compound, symmetry, case, functional, result
CaMgTi4O8, Amm2, -, GFN1-xTB (tight binding), DOS within ~0.4 eV of EF 0.963 states/eV per atom; G_Hill 79.48 GPa; Hill Young's modulus EH 202.0 GPa; ω_max(Γ) of the simulation cell 665.2 cm⁻¹; energy relative to the composition-weighted average of CaTi2O4 and MgTi2O4 in their Cmcm forms -42.38 meV/atom; Voigt-Reuss-Hill Poisson ratio ν_VRH 0.271
ScTiNi4, F-43m, -, HSE03, calculated energy gap 0.0 eV
Ga5P2As3, I-4m2, on the lattice of In5P2As3, MACE-MPA-0 (machine-learned potential), lowest optical phonon frequency at Γ (imaginary shown as negative) 56.50 cm⁻¹
In2Te5, C2/m, "+2.25% uniaxial strain along [010], other dimensions held", HSE06+D3(BJ), "calculated direct gap Eg,dir 1.488 eV; E_strain 3.404 meV/atom; uniaxial stress σ (positive in tension) 1.500 GPa"